Calculated properties

## wurtzite-type Al$_{0.75}$Sc$_{0.25}$N with boron substituted on 4.17% of the cation sites, zero stress, one Al$_{34}$Sc$_{12}$B$_{2}$N$_{48}$ special quasirandom structure (SQS)
r2SCAN+rVV10 results
longitudinal sound velocity v$_{33}$^D: 9.30 km s⁻¹

## wurtzite-type Al$_{0.75}$Sc$_{0.25}$N with lanthanum substituted on 8.33% of the cation sites, (0001) epitaxial film, +2% biaxial strain, alloy modeled by one Al$_{32}$Sc$_{12}$La$_{4}$N$_{48}$ SQS
GGA-PBEsol results
remark: not checked against measurements
longitudinal sound velocity v$_{33}$^D: 7.91 km s⁻¹

## wurtzite-type Al$_{0.67}$Sc$_{0.33}$N with gallium substituted on 25% of the cation sites, zero stress, one Al$_{20}$Sc$_{16}$Ga$_{12}$N$_{48}$ special quasirandom structure (SQS)
LDA results
longitudinal sound velocity v$_{33}$^D: 7.83 km s⁻¹

## wurtzite-structure AlN containing 8.33 at.% zinc and 8.33 at.% hafnium relative to total cations, zero stress, one Al$_{40}$Zn$_{4}$Hf$_{4}$N$_{48}$ special quasirandom structure (SQS)
r2SCAN+rVV10 results
longitudinal sound velocity v$_{33}$^D: 9.02 km s⁻¹

## wurtzite AlN with a Sc cation site fraction of 16.7% and every dopant column along c fully occupied, variable-cell relaxation to zero stress, Al$_{40}$Sc$_{8}$N$_{48}$ supercell
r²SCAN results
longitudinal sound velocity v$_{33}$^D: 10.09 km s⁻¹

## wurtzite-type AlN with gadolinium substituted on 8.33% of the cation sites, (0001) epitaxial film, +1% biaxial strain, alloy modeled by one Al$_{44}$Gd$_{4}$N$_{48}$ SQS
GGA-PBEsol results
remark: not checked against measurements
longitudinal sound velocity v$_{33}$^D: 9.13 km s⁻¹

## wurtzite Al$_{0.67}$Sc$_{0.33}$N with Be on 18.8% of the cation sites and compensating vacancies on 6.25% of the N sites, zero stress, one Al$_{23}$Sc$_{16}$Be$_{9}$N$_{45}$ special quasirandom structure (SQS)
r2SCAN+rVV10 results
longitudinal sound velocity v$_{33}$^D: 8.42 km s⁻¹

## ZnO (wurtzite), In content 12.5% of cation sites, compensating cation vacancies 6.25% of cation sites, zero stress, one Zn$_{39}$In$_{6}$O$_{48}$ special quasirandom structure (SQS)
r²SCAN results
remark: not checked against measurements
longitudinal sound velocity v$_{33}$^D: 5.51 km s⁻¹

## Al$_{0.75}$Sc$_{0.25}$N (wurtzite), Hf content 12.5% of cation sites, compensating cation vacancies 4.17% of cation sites, zero stress, one Al$_{28}$Sc$_{12}$Hf$_{6}$N$_{48}$ special quasirandom structure (SQS)
LDA results
longitudinal sound velocity v$_{33}$^D: 7.31 km s⁻¹

## AlN (wurtzite), Zr content 6.25% of cation sites, compensating cation vacancies 2.08% of cation sites, (0001) epitaxial film, 0% biaxial strain, alloy modeled by one Al$_{44}$Zr$_{3}$N$_{48}$ SQS
r2SCAN+rVV10 results
remark: not checked against measurements
longitudinal sound velocity v$_{33}$^D: 10.21 km s⁻¹

## wurtzite-type Al$_{0.83}$Sc$_{0.17}$N with lutetium substituted on 2.08% of the cation sites, zero stress, one Al$_{39}$Sc$_{8}$LuN$_{48}$ special quasirandom structure (SQS)
LDA results
longitudinal sound velocity v$_{33}$^D: 9.25 km s⁻¹

## wurtzite-type Al$_{0.83}$Sc$_{0.17}$N with lanthanum substituted on 4.17% of the cation sites, zero stress, one Al$_{38}$Sc$_{8}$La$_{2}$N$_{48}$ special quasirandom structure (SQS)
GGA-PBEsol results
longitudinal sound velocity v$_{33}$^D: 9.02 km s⁻¹